According to DFT (r2SCAN), rhombohedral SnLi₄Sb₂ (R-3m, no. 166) has a minimum lithium–antimony bond distance d_min of 2.84 angstrom and a minimum lithium–tin bond distance d_min of 3.03 angstrom.
At the DFT (r2SCAN) level, tetragonal Cu₃PdLa₂As₄ (P-4m2, no. 115) shows a density of states at the Fermi level of 0.28 per eV per atom.
At the hybrid DFT (HSE06) level, triclinic C₁₇H₁₀F₄N₂ (P-1, no. 2) shows a theoretical VBM–CBM gap of 2.89 eV.
At the r2SCAN+rVV10 level, C10H12CoN6O6 (C2/c) shows a VB1–VB2 splitting in the spin channel of the VBM of 0.00 eV and a depth of the opposite-spin valence-band top below the VBM of 0.20 eV.
At the r2SCAN+rVV10 level, triclinic antimony thiophosphate (SbPS₄) (P-1, no. 2) shows a Bader volume averaged over Sb sites of 22.2 Å^3, a Bader volume averaged over P sites of 10.0 Å^3 and a Bader volume averaged over S sites of 30.1 Å^3.
At the DFT (r2SCAN) level, HfNbN (P4/nmm) shows an ε″ (interband, 3 eV) of 9.3 and an ε″ (interband, 5 eV) of 11.
According to DFT (r2SCAN), rhombohedral Ga₄Ru₂NiY (R-3m, no. 166) (remark: metallic, and in good metals electrons carry most of the heat) has a bulk/shear modulus ratio of 2.32, a longitudinal wave speed c_L of 4.99 km s⁻¹, a transverse elastic wave velocity v_t of 2.61 km s⁻¹, an average sound velocity of 2.92 km s⁻¹, a Debye temp. of 346 K and a minimum lattice contribution to the thermal conductivity of 0.90 W m⁻¹ K⁻¹.
At the r2SCAN+rVV10 level, orthorhombic GaCa₃P (Pnma, no. 62) shows a minimum calcium–phosphorus bond distance d_min of 2.87 angstrom and a minimum calcium–gallium bond distance d_min of 3.03 angstrom.
At the DFT (r2SCAN) level, rhombohedral ZnRb₃Cs₃F₈ (R-3m, no. 166) shows a 2p orbital population per F atom (occupied states) of 5.8 and a centroid of the occupied F 2p PDOS (E_VBM = 0) of -1.28 eV.
According to r2SCAN+rVV10, monoclinic Ta₄AgSe₆S₂ (C2/m, no. 12) has an ε″ (interband, 0.5 eV) of 24, an ε″ (interband, 0.75 eV) of 5.5, an ε″ (interband, 1 eV) of 4.3, an ε″ (interband, 1.25 eV) of 4.3, an ε″ (interband, 1.5 eV) of 1.8 and an ε″ (interband, 2 eV) of 3.6.
At the r2SCAN+rVV10 level, orthorhombic PbSrBa₂S₄ (Imma, no. 74) shows a hole effective mass along a of 0.78 m₀, a m*_h,b of 0.86 m₀ and a hole effective mass along the c axis of 1.2 m₀.
At the r2SCAN+rVV10 level, monoclinic YLiRbCl₅ (C2/c, no. 15) shows an average electron effective mass of 1.90 m₀.
At the hybrid DFT (HSE06) level, orthorhombic MnLaBaO₄ (Pnma, no. 62) shows a theoretical smallest direct gap of 3.43 eV.
According to hybrid DFT (HSE06), tetragonal GeSi₂As₄ (I-42m, no. 121) has a theoretical smallest direct gap of 0.99 eV and a theoretical band-gap energy (incl. SOC) of 0.47 eV.
At the r2SCAN+U level, monoclinic Ca₂NiMnCm₂O₈ (Cm, no. 8) shows an average volume per atom of 12.3 A^3/atom.
According to DFT (r2SCAN), hexagonal Cu₆TaZr₂ (P6/mmm, no. 191) has a shear modulus G of 65.0 GPa, a tensile modulus of 171 GPa, a negative ratio of transverse to axial strain of 0.31, a mass density of 9.55 g/cm3, a bulk modulus B of 152 GPa and an elastic anisotropy (universal index) of 0.13.
According to DFT (r2SCAN), Ti3Nb4Mo2 (C2/m) has an average QTAIM charge of Ti of 0.96 e, an average QTAIM charge of Nb of -0.24 e and an average QTAIM charge of Mo of -0.96 e.
At the r2SCAN+U shifted to the HSE06 gap level, rhombohedral Ga₂InCeI₆ (R3, no. 146) shows a photon energy hν at the 1 per micron onset of direct absorption of 3.32 eV, a theoretical onset energy in excess of the band gap E_g of 0.61 eV, a photon energy hν at the 10 per micron onset of direct absorption of 4.24 eV, a 589 nm absorption coefficient due to k-conserving transitions of 0.00 per μm and a maximum theoretical PV efficiency for a 0.5-micrometer-thick absorber (direct absorption only) of 2.5 %.
At the r2SCAN+U shifted to the HSE06 gap level, trigonal NiRbSbF₆ (P3, no. 143) shows a photon energy hν at the 1 per micron onset of direct absorption of 5.41 eV, a theoretical onset energy in excess of the band gap E_g of 0.04 eV, a photon energy hν at the 10 per micron onset of direct absorption of 6.36 eV, a 589 nm absorption coefficient due to k-conserving transitions of 0.00 per μm and a maximum theoretical PV efficiency for a 0.5-micrometer-thick absorber (direct absorption only) of 0.0 %.
According to r2SCAN shifted to the HSE06 gap, Am2(CN2)Cl2 (C2/m) has a long-wavelength refractive index of 2.23, an ε_inf of 4.97, a real part of the complex refractive index at 589 nm of 2.64, an optical anisotropy Δn in the long-wavelength limit of 0.240, an optical birefringence at 589 nm of 0.275 and a photon energy hν at the 1 per micron onset of direct absorption of 2.25 eV.
At the DFT (r2SCAN) level, Pd3In2P (Cmcm) shows a CIE L* of 78, a CIELAB a* of 2, a b* value of 5 and a C*_ab of 5.
At the r2SCAN + spin-orbit coupling level, tetragonal PtPd₉Cr₂ (P4/mmm, no. 123) shows a MCA constant of -0.62 MJ/m³ and a magnetocrystalline anisotropy (MCA) of -0.34 meV per magnetic atom.
According to r2SCAN+rVV10, Y3Sb2S (Immm) has an absorption cross section per unit volume of a small sphere in water from 400 to 700 nm of 12 μm²/μm³ and an absorption cross section per unit volume of a small sphere in water from 700 to 1350 nm of 13 μm²/μm³.
At the DFT (r2SCAN) level, hexagonal Ga₂FeNb₆ (P-62m, no. 189) shows a mean imaginary part of the interband dielectric function from 800 to 2500 nm of 48.
According to r2SCAN+rVV10, triclinic C₉H₇N₅ (P-1, no. 2) has a hull distance of 303 meV per atom, an E_coh of 5.10 eV/atom and a mass density of 1.49 g/cm3.
According to DFT (r2SCAN), hexagonal AuZr₃Hf₃Sb₂ (P-62m, no. 189) has a free-carrier plasma frequency of 3.02 eV, an RMS Fermi velocity of 3.74 ×10⁵ m/s, a ρλ of 20.6 ×10⁻¹⁶ Ω m², a lowest free-carrier plasma energy of 1.45 eV, a maximum plasma energy ħω_p of 4.81 eV and a resistivity scaling figure of merit ρλ for the best axis of 8.23 ×10⁻¹⁶ Ω m².
According to DFT (r2SCAN), orthorhombic Sn₂Ga₂La (Cmcm, no. 63) has a N_5d(E_F) of La in states/(eV·La atom) of 0.46, a N_4f(E_F) of La in states/(eV·La atom) of 0.14, a N_4s(E_F) of Ga in states/(eV·Ga atom) of 0.097, a N_4p(E_F) of Ga in states/(eV·Ga atom) of 0.24, a N_5s(E_F) of Sn in states/(eV·Sn atom) of 0.054 and a N_5p(E_F) of Sn in states/(eV·Sn atom) of 0.38.
At the DFT (r2SCAN) level, tetragonal Rh₂NiFe (I-4m2, no. 119) shows a product of resistivity and electron mean free path along the least favourable axis of 9.59 ×10⁻¹⁶ Ω m² and a transport spin polarisation of 8 %.
At the DFT (r2SCAN) level, cubic Sr₄Sb₆O₁₉ (I23, no. 197) shows a shear modulus G of 49.9 GPa, a tensile modulus of 127 GPa, a negative ratio of transverse to axial strain of 0.27, a mass density of 5.57 g/cm3, a bulk modulus B of 93.9 GPa and an elastic anisotropy (universal index) of 1.1.
At the DFT (r2SCAN) level, hexagonal SnZr₅ (P-62m, no. 189) shows an unscreened free-carrier plasma energy ħω_p of 2.60 eV, a minimum principal-axis bare plasma energy ħω_p,min of 2.19 eV, a lowest-energy plasmon of 16.44 eV, a negative of the ratio of the real to the imaginary part of the permittivity at 633 nm of 0.14, an α_s (opaque sample) of 40 % and a visible light transmittance of a 10 nm film of 19 %.
According to r2SCAN+rVV10 shifted to the HSE06 gap, orthorhombic Ag₂CsPSe₄ (I222, no. 23) has a refractive index n along [100] at λ = 589 nm of 2.65, an index of refraction along b at a wavelength of 589 nm of 2.63 and a refractive index n in the crystallographic c direction at λ = 589 nm of 2.51.
At the DFT (r2SCAN) level, trigonal InCo₈Hf₃ (P3m1, no. 156) shows an abs(m_spin) on Hf (SOC) of 0.29 Bohr magnetons and a net μ_spin (SOC) of 10.42 μB per formula unit.